Calculated properties

## β-N4Si3, Rh_{Si}, most stable geometry for each charge state
HSE06 results
remark: the supercell may bias an open shell's anisotropy; not checked against measurements
slope of the defect formation energy versus biaxial strain in the (001) plane (tensile positive) for charge state 0: -144 meV/%
strain sensitivity of the defect formation energy under [100] uniaxial tensile stress, signed minimum over orientations (q = 0): -156 meV/%
maximum ∂E_form/∂ε over orientations, uniaxial tension along [100] with lateral relaxation, charge state 0: 18 meV/%

## Sc-doped zinc-blende AlN (45.8% of cations replaced), zero external stress, random alloy modelled by one Al26Sc22N48 SQS
r²SCAN results
a-axis lattice parameter: 4.600 Å

## polar orthorhombic (Pca21) ZrO2 with Ce on 6.25% of the cation sites, (111) film at -3% biaxial strain, one quasi-random Zr30Ce2O64 cell
r²SCAN+rVV10 results
mean Ce charge state from Bader partitioning, positive for electron loss: 2.41 e
mean Zr charge state from Bader partitioning, positive for electron loss: 2.68 e
mean O charge state from Bader partitioning, positive for electron loss: -1.33 e

## trimethyl gallium adsorbed on the bare (110) facet of NiAl, coverage 1.08 per nm², reacted: split into GaC2H6 (on Ni) and CH3 (on Al and Ni), 1 Ga-C bond opened
r²SCAN+rVV10 results
remark: this method missed its lab check
reactive adsorption energy relative to the gas-phase molecule (negative = exothermic): -1.40 eV

## the first intermediate in the aqueous cleavage of the Si-O bond of Si(OH)2F-OSiH3 (a cluster model of SiO2) by HF with H3O⁺, 3 further explicit waters, etchant at 1 mol/L, its parts already together, associative path; at this point: adduct
B3LYP-D4/C-PCM results
Si–O distance to the leaving group: 1.652 Å

## methylated amorphous SiO2 with 2.8 Si-CH3/nm² and 1.4 OH/nm² (model of SiOCH), reaction Hthd → thd* + H* (by O-H scission, opening one of the surface's Si-O bonds; Hthd = 2,2,6,6-tetramethyl-3,5-heptanedione (enol)), in-plane cell area 1.45 nm²
rev-vdW-DF2//r²SCAN+rVV10 results
remark: not checked against measurements; one patch of a glass that a learned potential made; the slab may have a lower form
reaction energy from the separated reactants to the adsorbed products: 0.30 eV

## reaction SbClBr(g) → SbBr(g) + Cl(g)
r²SCAN-D4//ωB97X-D3(BJ) results
remark: not checked against measurements
bond strength (BDE, 0 K): 3.24 eV

## TiCp2Cl2 adsorbed on bare Cu(111), coverage 1.14 per nm², intact
r²SCAN+rVV10 results
sum of the net atomic Bader charges over the adsorbate: -0.53 e
adsorbate-induced work function change: -1.49 eV
adsorbate magnetic moment, Hirshfeld spin analysis, magnitude: 0.89 Bohr magnetons

## diamond cubic Si (Fd-3m), Fe on Si's site, charge +1, spin 3/2, about Cs symmetry, nucleus: Si with 3 Si at 2.35 Å and 1 Fe at 2.43 Å, 2.43 Å from the atom with the most spin
PBEsol on HSE06 geometries results
remark: not fully relaxed; another electronic state than HSE06's; may be spin-contaminated; not a gapped ground state in this method; sensitive to the k-mesh; rough, as it's sensitive to the k-mesh; the isotropic part lacks core polarization
²⁹Si isotropic hyperfine coupling constant: 12.3 MHz
axial component b of the ²⁹Si hyperfine tensor (A∥ = a + 2b): 1.76 MHz

## BH3* dissociation to BH2* + H* at the (211) surface of rhodium
rev-vdW-DF2 results
boron-hydrogen distance in the activated complex (bond being broken): 2.03 Å
imaginary frequency of the transition state (magnitude, rigid slab): 312 cm^-1
net Bader charge of the adsorbate at the transition state: 0.02 e
ΔZPE‡ (forward): -0.07 eV

## wurtzite Al0.75Sc0.25N with La on 16.7% of the cation sites, (0001) film at +3% biaxial strain, one quasi-random Al28Sc12La8N48 cell, uniform polarization reversal through the layered hexagonal structure
LDA results
remark: the same calculation in r2SCAN+rVV10 missed its lab check; real films switch at far lower fields
theoretical intrinsic coercivity from the steepest slope of the polarization-reversal path, forward: 15.9 MV/cm
intrinsic coercive field from the maximum slope of the switching path, backward: 18.9 MV/cm

## substrate-free HfO2 film with a thickness of 8 cation layers, cut parallel to the (110) plane of the polar Pca21 crystal, unpassivated film, in-plane lattice biaxially strained by +1.5%, c is the polar axis
r²SCAN+rVV10 results
remark: not checked against measurements; the k-mesh can miss a band edge
VBM depth below the mean vacuum level of the two faces: 6.00 eV
mean electron affinity of the two faces: 1.65 eV
theoretical Eg (counting any surface states): 4.35 eV

## the reaction C2H6* → 2 CH3* on Ru(10-11)
RPBE//rev-vdW-DF2 results
remark: not checked against measurements
reaction energy for separately adsorbed reactants and products: -0.21 eV

## gas-phase reaction AlH2(EtCp) → AlH2 + EtCp
r²SCAN+rVV10//PBE0-D3(BJ) results
remark: not checked against measurements
ΔH_rxn at 298 K: 320.6 kJ/mol

## gas-phase reaction MnBr → Mn + Br
a collision-limit estimate on CCSD(T)//PBE0-D3(BJ) results
remark: not checked against measurements
log10(k∞,max/s⁻¹) at 200 °C: -16.6
log10(k∞,max/s⁻¹) at 300 °C: -11.3
log10(k∞,max/s⁻¹) at 400 °C: -7.5

## gas-phase dissociation Ge(tBu)Cl3⁺ → Ge(tBu)Cl2 + Cl⁺
ωB97M-V//ωB97X-D3(BJ) results
remark: not checked against measurements
dissociation energy at 0 K: 7.56 eV